amorphous InGaZnO4 of low density (4.75 g/cm³), O atom (bonded to 2 In and 1 Ga; 3.38 Å from the defect) at an O vacancy holding one H (charge +1; as H on metal; the missing O was bonded to 1 In, 1 Ga and 1 Zn; nearest metals Zn at 1.8 Å, Ga at 2.2 Å, In at 2.2 Å, Ga at 3.2 Å and Zn at 3.7 Å) by r²SCAN (remark: not checked against measurements; a learned potential made the glass; without the cell's charged background, about 0.2 eV higher per unit of positive charge; with the core hole its sign may differ) → O 1s binding energy shift in the initial-state approximation, relative to the O mean in the pristine film 0.09 eV, initial-state chemical shift of the O 1s XPS binding energy from the same atom's defect-free value 0.25 eV